With ωB97M-V/SMD//B3LYP-D4 with no outer waters, we obtain for the [Co(C6H5O7)(H2O)3] species in an aqueous medium (octahedral, singlet, ligand bound by 1 alcohol O and 2 carboxyl O, protonated at carboxyl O; ligand, in any protonation state: citrate) a HOMO energy of -9.807 eV, a LUMO energy (may be a diffuse state) of -0.098 eV, a continuum solvation energy of -246.1 kJ/mol and a dipole moment of 18.82 D.
With detailed balance with unit sticking on r²SCAN+rVV10//rev-vdW-DF2, we obtain for C2H6 adsorbed on Si-terminated hexagonal MoSi2(10-11) (remark: the same calculation in rev-vdW-DF2 missed its lab check on binding energies) a log10 of the desorption rate constant in s⁻¹ (200 °C) of 11.6, a log10 of the desorption rate constant in s⁻¹ (300 °C) of 11.9 and a log10 of the desorption rate constant in s⁻¹ (400 °C) of 12.1.